Simulation summary

According to r2SCAN+rVV10 on rescaled rev-vdW-DF2 geometries, substitutional As on the Ta site 0.9 Å below the N-terminated ε-TaN(10-11) surface (As does not stay on-site when relaxed) (remark: the same calculation in rev-vdW-DF2 missed its lab check on pure metals; metastable, as a structure with a displaced host atom lies lower) has an E_form(As_Ta) with respect to AsH3(g) − 3/2 H2(g) and solid Ta of 1.88 eV and a segregation energy ΔE_seg referenced to a like site 3.3 Å beneath the surface (negative values favour this site) of -2.26 eV.

According to harmonic transition-state theory on r2SCAN+rVV10//rev-vdW-DF2, the reaction Ti(N(CH3)2)2Cl2* → Ti(N(CH3)2)2Cl* + Cl* on Al-terminated Al3Ti(110) precovered with 8.6 C per nm² (1.4 nm² surface supercell) (remark: the same calculation in rev-vdW-DF2 missed its lab check on clean surfaces' barriers; the surface itself rearranges; the layer rearranges into a lower form than its reference; it may split as it lands; the layer has a lower arrangement that the search missed; the barrier may be too high, as the path starts above the reactants' lowest state; counts from the reactant's rearranged layer; may include a further rebuilding of the surface; the barrier may be too low, as DFT didn't follow the whole path) has a 200 °C forward rate constant, log10(k/s⁻¹) of 8.5, a 300 °C forward rate constant, log10(k/s⁻¹) of 9.3 and a 400 °C forward rate constant, log10(k/s⁻¹) of 9.9.

According to DD-PBE0 on HSE06 geometries, a germanium-on-zirconium substitution adjacent to an interstitial fluorine atom in m-ZrO2 (charge 0, spin 1/2, about C1 symmetry, nucleus: Zr with 7 O at 2.08 to 2.36 Å and 1 F at 2.15 Å, 2.21 Å from the atom with the most spin) (remark: a lower, rearranged state exists) has a net unpaired spin inside the atomic Voronoi polyhedron of -0.014 electrons.

According to DD-PBE0 on HSE06 geometries, a boron-on-aluminum substitution adjacent to a carbon-on-nitrogen substitution in wurtzite AlN [P63mc, No. 186] (charge 0, spin 1/2, about C1 symmetry, nucleus: Al with 3 N at 1.87 to 1.88 Å and 1 C at 2.10 Å, 2.1 Å from the atom with the most spin) (remark: the isotropic part lacks core polarization) has an a_iso(²⁷Al) of 65.2 MHz and an axial part b of the aluminum-27 hyperfine interaction (A∥ = A_iso + 2b) of 17.3 MHz.

According to PBE0-D3(BJ) on r2SCAN+rVV10 geometries, the reaction W-O + NH3 → W-NH2 + H-O of one molecule with one W-O bond in a-WO3 (at a typical 1.69 Å W–O bond, attacked W bonded to 6 O, leaving O bonded to 1 W) (remark: barely checked against measurements; a learned potential made the glass; its cells are open ones, with large voids; probably about 0.2 eV too low, to judge by coupled cluster on molecules; the search is unsure in glasses with a metal; the attacked bond doesn't fully break) has an E(TS) − E(free molecule) − E(empty glass) of 0.99 eV.

At the PBEsol level, the band of the symmetric C-H stretch of CH3 bonded to C (one mode per cell) at the reacting site before the step O-H* + O-Ru(EtCp)* → (O)2Ru* + EtCpH (earlier: Ru(EtCp)(dmpd) binds at O-H and loses dmpd as Hdmpd; dmpd = 2,4-dimethylpentadienyl) on amorphous SiO2 with 4.1 OH per nm² (1.5 nm² cell) (remark: not checked against measurements; one small patch, and a learned potential made the glass) shows an IR intensity per cell from the dynamic dipole normal to the surface of 6.7 km/mol.

At the r2SCAN level, an O atom (bonded to 2 Ga at 1.83 to 1.84 Å) in amorphous GaZnO_x (Ga/Zn = 5/1) (non-defective cell, melt-quench realization 3) (remark: such values missed their lab check; a learned potential made the glass) shows a NQCC C_Q for ¹⁷O of 4.34 MHz and an electric field gradient asymmetry parameter of 0.73.

At the r2SCAN level, the W_Ru + H_i defect complex in Ru [P63/mmc, No. 194] (96-site supercell, pair separation 3.32 Å, 3 common host neighbors, H coordinated by 6 Ru) shows a d_min(H-Ru) of 1.93 Å.

According to G0W0@ωB97X-D3(BJ)//ωB97X-D3(BJ), gaseous SeCl(NMe2) (name: chloro(dimethylamido)selenium) has a vertical ionization energy from occupied level 7 (counted from the HOMO, degenerate levels as one) of 13.9 eV, a vertical ionization energy from occupied level 8 (counted from the HOMO, degenerate levels as one) of 14.5 eV, a vertical ionization energy from occupied level 9 (counted from the HOMO, degenerate levels as one) of 16.0 eV, a vertical ionization energy from occupied level 10 (counted from the HOMO, degenerate levels as one) of 16.3 eV and a vertical ionization energy from occupied level 11 (counted from the HOMO, degenerate levels as one) of 19.7 eV.

According to ωB97M-V/SMD//B3LYP-D4, the first transition state in the aqueous cleavage of the Ge-Ge bond of Ge(GeH3)2(OH)-GeH3 (a cluster model of germanium) by NH2O⁻ (3 further explicit waters, etchant at 1 mol/L, associative path; at this point: Ge-O forms and H transfer) has a WBI of the Ge–Ge bond to the leaving group of 0.96, an IAO charge on the central Ge atom of 0.46 e, a partial charge on the leaving germanium from intrinsic atomic orbital analysis of 0.26 e and a WBI of the forming Ge–O bond of 0.12.

At the r2SCAN level, a free-standing wire, 1.15 nm across and running along [2-1-10], of Ni2Al3 [P-3m1, No. 164] (31 atoms per unit cell, composition Al19Ni12) shows an average bond length change upon relaxation from the ideal cut of -0.8 % and a maximum wire width measured from nucleus to nucleus of 11.0 Å.

At the HSE06 level, a cobalt-on-hafnium substitution in HfZrO4 [Pc, No. 7] (polar orthorhombic phase, Hf and Zr in alternate (001) planes, charge +1, spin 1, about C1 symmetry, nucleus: Hf with 7 O at 2.01 to 2.55 Å, 4.09 Å from the atom with the most spin) (remark: hardly checked against measurements for such a metal; a lower, rearranged state exists; the ground state is unsure; the isotropic part lacks core polarization) shows a hafnium-177 hyperfine interaction tensor eigenvalue closest to zero of -3.02 MHz, an intermediate-magnitude principal value of the ¹⁷⁷Hf hyperfine tensor of -3.12 MHz and a ¹⁷⁷Hf principal hyperfine coupling constant (largest in magnitude) of -3.51 MHz.

According to PBE0-D3(BJ)/SMD//B3LYP-D4 with 12 explicit outer waters, the aqueous reduction reaction [Cu(NH3)2(H2O)4]³⁺ + e⁻ ⟶ [Cu(NH3)2(H2O)4]²⁺ (remark: the method's mean absolute error on like measurements is 0.19 V) has an E° vs SHE of 2.46 V.

According to r2SCAN+rVV10 on r2SCAN geometries, one impact of a neutral 5 eV Cl atom on pristine monoclinic HfO2(-111) (impacting along the normal, in-plane distances 0.80 Å from O (1.2 Å below the top) and 1.59 Å from Hf (1.2 Å below the top), at 0 K, when the force on the projectile peaks) (remark: not checked against measurements; one trajectory, not a mean) has a potential energy referenced to the undisturbed surface and a distant projectile of 2.73 eV.

At the r2SCAN+rVV10 on rescaled r2SCAN geometries level, an interstitial sulfur atom in Ru2Al3 [I4/mmm, No. 139] (energetically preferred site, S with 2 Al and 4 Ru neighbors, H2S as the S source, H2 released) (remark: not checked against measurements) shows an energy of solution ΔE_sol (ZPE not included) of 2.32 eV and an energy of dissolution (r2SCAN ZPVE included) of 2.27 eV.

According to optB88-vdW//rev-vdW-DF2, the reaction CH3CH(CH3)OH* → CH3C(CH3)OH* + H* on Rh(111) precovered with 1.9 (MeCp) per nm² (1.57 nm² cell) (remark: the same calculation in rev-vdW-DF2 missed its lab check on clean surfaces' barriers; any barrier to entering the layer is left out) has an apparent activation energy relative to the gas-phase reactant of 0.04 eV.

According to r2SCAN+rVV10, TiSi2(C54)(001), rearranged from the bare surface, at 7.7 adsorbed S per nm² (surface unit cell of 1.57 nm²) (remark: a rebuilt layer, which a real surface needn't reach) has an electron work function of 4.65 eV and a change in work function from the unmodified surface of 0.14 eV.

According to r2SCAN, the antipolar Pbca phase of ZrO2 with 3.12% cation-site Al and 1.56% anion-site H substitution (0 GPa, Zr31AlO63H quasirandom supercell, single configuration) (remark: not checked against measurements) has a pseudocubic short-axis length of 5.035 Å, a median of the three pseudocubic lattice parameters of 5.080 Å and a max(apc, bpc, cpc) of 5.253 Å.

At the ωB97M-V//r2SCAN+rVV10 with a CCSD(T) cluster correction level, the etch step (*N)2(*NH)SiF + HF(g) → (*N)2SiF2···*NH2 (HF adding across the Si-N back bond (to *NH), with a neighbouring group of the surface as the proton's relay) on β-Si3N4(0001) with 6.0 NH2 and 6.0 NH per nm² (1.50 nm² cell) (remark: not checked against measurements; other bonds change too) shows a ΔE from the separated reactants to the product of 0.28 eV.

According to rev-vdW-DF2//r2SCAN+rVV10, XeF2-adsorbed slab of hydroxylated β-Ga2O3(010) with 5.8 terminal OH and 5.8 bridging OH per nm² (coverage 0.73 per nm², reacted: split into Xe (unbound) and 2 × F (on Ga), 2 Xe-F bonds opened) (remark: not checked against measurements; other products may be lower) has a reactive adsorption energy relative to the gas-phase molecule (negative = exothermic) of -1.09 eV.

At the harmonic transition-state theory on rev-vdW-DF2 level, the surface reaction SiH3Cl* → SiH2Cl* + H* on nickel-terminated δ-Ni2Si(100) (axes b < a < c) precovered with 13.4 silicon atoms/nm² (1.05 nm² surface supercell) (remark: this method missed its lab check on clean surfaces' barriers; the surface itself rearranges) shows a 200 °C forward rate constant, log10(k/s⁻¹) of 6.5, a 300 °C forward rate constant, log10(k/s⁻¹) of 7.4, a 400 °C forward rate constant, log10(k/s⁻¹) of 8.0, a base-10 logarithm of the per-site reverse rate constant in s⁻¹ at 300 °C and unit coverages of -2.9 and a log10 of the reaction probability per gas-surface collision at 300 °C of -4.4.

According to r2SCAN+rVV10, H2 adsorbed on Ge(100)-(2×1), with one OH and one H on each dimer, and every OH on the same side of the row (coverage 0.78 per nm², intact) has a net QTAIM charge of the adsorbate of -0.01 e and a vacuum level shift ΔE_vac due to adsorption of 0.01 eV.

At the HSE06 on r2SCAN+rVV10 geometries level, HfO2 + 6.25 at.% Gd (cation basis), orthorhombic Pbca, antipolar, with 1.56% of O sites empty to balance the dopant charge (on a (111) polar-phase template at -3% epitaxial strain, in its own energetically favored orientation, one Hf30Gd2O63 quasirandom configuration) (remark: not checked against measurements; 4f levels left out) shows a calculated energy band gap (counting any defect levels) of 5.58 eV.

According to RPBE, B in an interstitial site at the coincidence boundary between TiSi2(001) (C54 phase) and TiN(111) (N-terminated) (1.38 nm² per solute atom, 7:19 coincidence of surface unit cells, 4.2° in-plane rotation, strain in TiN of -3.1% and -3.6%, a-axis shortest and c-axis longest) (remark: not checked against measurements; an idealized interface, with no sites tried inside the TiN) has a minimum segregation energy over all sites, referenced to an interstitial site in bulk TiSi2 (negative = attractive) of -0.74 eV.

According to HISS, a regular Hf-O bond near the interface of HfO2 on In-terminated InAs(001) (3.2 Å into the amorphous HfO2 from interface 1, the upper cation-terminated (001) face of InAs against HfO2, total charge 0, reaction: among the atoms of Hf-O + H2, a step that breaks In-O, In-O, O-Hf, O-Hf, Hf-O and H-H and forms In-O, In-H, O-Hf, O-H, O-Hf, Hf-O and Hf-O) (remark: one path at one site in one model; not checked against measurements) has a reaction energy of 0.41 eV.

At the optB88-vdW//rev-vdW-DF2 level, the reaction 5 Ni(dmap)2(g) + 13 Al(C2H5)3(g) → Ni5Al3(s) + 10 Al(C2H5)2(dmap)(g) + 19/2 C2H4(g) + 19/2 C2H6(g) (dmap: 1-dimethylamino-2-propoxide) (remark: this method missed its lab check, putting depositions too far uphill) shows a reaction energy (electronic) of -23.53 eV, a Gibbs free energy of reaction at 200 °C and 1 bar partial pressure of each gas of -29.35 eV, a Gibbs free energy of reaction at 300 °C and 1 bar partial pressure of each gas of -30.51 eV and a Gibbs free energy of reaction at 400 °C and 1 bar partial pressure of each gas of -31.63 eV.

At the r2SCAN ΔSCF on r2SCAN+rVV10 geometries level, a surface O atom (bonded to H and 2 Al, and to Al of the adsorbate; donating 2 H bonds to O; 0.1 Å above the adsorbate-free surface's top heavy atom) beside the adsorbed product of the step O-H* + AlH3(NEtMe2) → O-AlH2(NEtMe2)* + H2 on hydroxylated α-Al2O3(0001), with 15.3 bridging OH per nm² (coverage 0.73 per nm²) (remark: its lab check passed, but had no case like this; the product may have lower forms) shows an O 1s binding energy (referenced to the vacuum level of the adsorbate-free surface, calibrated to one measured line) of 536.00 eV, a XPS chemical shift of O 1s from the substrate component of 1.76 eV, an initial-state O 1s chemical shift referenced to the substrate signal of 1.22 eV and a final-state component of the O 1s CLS (referenced to the substrate line) of 0.54 eV.

At the r2SCAN + a Boltzmann size-effect model level, Nb5B6 [Cmmm, No. 65] (upper face (110), I along [001], single grain, diffuse surfaces (p = 0), lattice parameters with a less than b) (remark: not checked against measurements; its bulk resistivity comes from a calculation that missed its lab check) shows a 295 K resistivity of a 5 nm-thick film of 30.6 micro-ohm cm, a 295 K resistivity of a 10 nm-thick film of 22.3 micro-ohm cm and a 295 K resistivity of a 20 nm-thick film of 17.8 micro-ohm cm.

According to HSE06 ΔSCF on r2SCAN+rVV10 geometries, a C atom (in C5HCuF6O2; bonded to 3 F and C; one of 2 alike) of the adsorbed product of the step Si-H* + Cu(hfac)2 → Si-Cu(hfac)* + Hhfac on Si(100)-(2×1), with one H on each dimer atom (coverage 0.85 per nm²) (remark: its lab check passed, but had no case like this; the product may have lower forms) has a C 1s binding energy (referenced to the vacuum level of the adsorbate-free surface, calibrated to one measured line) of 297.02 eV.

According to HSE06 on r2SCAN geometries, an O atom (bonded to 1 Ga and 2 Zn; 2.71 Å from the defect) at an O vacancy with one H 3.1 Å away (charge -1; as H on metal; the missing O was bonded to 1 In, 1 Ga and 2 Zn; the metals nearest to the vacant site are In at 1.7 Å, In at 2.1 Å, Zn at 2.2 Å, Ga at 2.7 Å and Zn at 3.2 Å) in amorphous In-Ga-Zn oxide (In:Ga:Zn = 1:1:2) (remark: such values missed their lab check; a learned potential made the glass; metals trap two of the electrons, and in HSE06 such forms are almost never as stable as charge +1; includes a lasting rearrangement of the glass) has a NQCC C_Q for ¹⁷O of 5.47 MHz.

At the RPBE//rev-vdW-DF2 level, the reaction Zr(N(CH3)2)(Cp)* → Zr(Cp)* + N(CH3)2* on Al-terminated D023-ZrAl3(110) (remark: this method puts whole depositions too far uphill) shows an energy of reaction with all species adsorbed separately of -0.59 eV.

According to PBEsol, the band of the bend of NH bonded to C and two Mo (the 2nd highest in wavenumber of 3 such; one mode per cell) at the reacting site after the step aniline → NHPh* + H* (aniline dissociates at a bond to H) on bare Mo(110) (1.1 nm² cell) (remark: not checked against measurements; the product may have lower forms) has an IR intensity per cell from the dynamic dipole normal to the surface of 12 km/mol.